Calculated properties

HSE06 run on SnGeSb4Te8, two-dimensional (2D) nanosheet finished: theoretical band gap = 0.8 eV